First-principles data

Calculations on InGa3P4 in P3m1 (-3.6% biaxial strain in the (10-10) plane, other dimensions held) with r2SCAN yield a lowest optical phonon at the zone centre (negative if imaginary) of 45.83 cm⁻¹. Calculations on ScInTeS5 in P1 with PBEsol yield a lowest optical phonon at the zone centre (negative if imaginary) of 41.39 cm⁻¹, a mean electronic relative permittivity of 6.945 and a long-wavelength refractive index (mean over directions) of 2.635. Calculations on Heusler ScCu2In in #225 with HSE12s yield a lowest optical phonon at the zone centre (negative if imaginary) of 120.0 cm⁻¹. Calculations on Fr2CsAuF6 in #225 with r2SCAN (remark: doubtful) yield a lowest optical phonon at the zone centre (negative if imaginary) of -266.7 cm⁻¹. Calculations on ordered GaSe0.75S0.25 in #186 (+2.4% biaxial strain in the (0001) plane) with rVV10 yield a lowest optical phonon at the zone centre (negative if imaginary) of 12.93 cm⁻¹. Calculations on PtSn2S5Se in #156 with rVV10 yield a lowest optical phonon at the zone centre (negative if imaginary) of 24.44 cm⁻¹. With PET-OMAD-S (machine-learned potential), we obtain for MgPbP2O8 in #12 a lowest optical phonon at the zone centre (negative if imaginary) of 87.04 cm⁻¹, a mean lattice thermal conductivity at 300 K of 4.709 W/(m K) and a mean lattice thermal conductivity at 300 K with a single isotope of each element of 4.726 W/(m K). Calculations on MgCd4S2Se3 in #160 (-4.5% uniaxial strain along [0001]) with r2SCAN yield a lowest optical phonon at the zone centre (negative if imaginary) of 25.33 cm⁻¹, a mean electronic relative permittivity of 5.685 and a long-wavelength refractive index (mean over directions) of 2.384. With PBE0, we obtain for Pb4SSe2Te in #160 (at 6 GPa) a lowest optical phonon at the zone centre (negative if imaginary) of 44.32 cm⁻¹. Calculations on Pb2Sc2STe4 in #160 with rVV10 yield a lowest optical phonon at the zone centre (negative if imaginary) of 19.49 cm⁻¹. Calculations on PdAu2AgIn in #156 (on the lattice of CoAu2AgIn) with PBEsol yield a lowest optical phonon at the zone centre (negative if imaginary) of 80.05 cm⁻¹. With PET-OMAD-S+D3(BJ) (machine-learned potential), we obtain for BiSb3S6 in #8 (at 1.5 GPa) a lowest optical phonon at the zone centre (negative if imaginary) of 52.16 cm⁻¹. With HSE06, we obtain for Pd3Ag in #221 a lowest optical phonon at the zone centre (negative if imaginary) of 139.6 cm⁻¹. Calculations on Sr2Mn3As2O2 in #119 (on the lattice of Ba2Mn3As2O2) with r2SCAN yield a lowest optical phonon at the zone centre (negative if imaginary) of 56.37 cm⁻¹. With PBEsol, we obtain for GdSnC in #129 a lowest optical phonon at the zone centre (negative if imaginary) of 54.23 cm⁻¹. With PBEsol, we obtain for CuAg2Al in #139 (on the lattice of CuAg2In) a lowest optical phonon at the zone centre (negative if imaginary) of 51.44 cm⁻¹. Calculations on Be2Zn4S2TeSe3 in #5 with SevenNet-l3i5+D3(BJ) (machine-learned potential) yield a lowest optical phonon at the zone centre (negative if imaginary) of 60.60 cm⁻¹. Calculations on spinel zinc gallate in #227 (+3% uniaxial strain along [110]) with r2SCAN yield a lowest optical phonon at the zone centre (negative if imaginary) of 125.7 cm⁻¹. With PBEsol, we obtain for RhSn2 in #225 (+2% biaxial strain in the (001) plane) a lowest optical phonon at the zone centre (negative if imaginary) of 130.0 cm⁻¹. With SevenNet-0+D3(BJ) (machine-learned potential), we obtain for BaMgB2O5 in #5 (+0.5% biaxial strain in the (100) plane) a lowest optical phonon at the zone centre (negative if imaginary) of 102.8 cm⁻¹. Calculations on In5AlAs2Sb4 in #156 (-2% biaxial strain in the (0001) plane) with MACE-MPA-0 (machine-learned potential) yield a lowest optical phonon at the zone centre (negative if imaginary) of 21.50 cm⁻¹. With r2SCAN, we obtain for LiIrS2 in #164 a lowest optical phonon at the zone centre (negative if imaginary) of 163.6 cm⁻¹, a mean electronic relative permittivity of 10.02 and a long-wavelength refractive index (mean over directions) of 3.166. Calculations on PdAuNiSn2 in P3m1 (+1% biaxial strain in the (10-10) plane) with HSE06 yield a lowest optical phonon at the zone centre (negative if imaginary) of 57.67 cm⁻¹. With PBEsol, we obtain for Ti3Pt4 in #139 (on the lattice of Ti3Cu4) a lowest optical phonon at the zone centre (negative if imaginary) of 80.94 cm⁻¹.